crystal, space group, system, functional, D(E) averaged from about 0.4 eV below to about 0.4 eV above EF [states/eV per atom]
NiCu15, P-6m2, "neutral Cu monovacancy (site 3 of 5), simulation box of 48 atoms", SOGGA11, 0.389
Sc3P2, Pnma, "Sb substituting for P (7-fold site), 1 in 16", PBEsol, 0.764
YGaGe, P3m1, -, r2SCAN, 0.174
YZnGa5, P4/mmm, -, optPBE-vdW, 0.352
MoPd2, Immm, -, r2SCAN, 0.635
ScTe2, C2/m, "W-on-Sc substitution, substituted fraction x = 1/10", r²SCAN+SOC, 0.296
ordered Sr0.5Ca0.5Si2, P-3m1, "Sc-on-Ca substitution, substituted fraction x = 1/4", M06-SX, 0.150
La3RhAg2In3, P31m, "Sn-on-In substitution, substituted fraction x = 1/9", HSE06, 0.696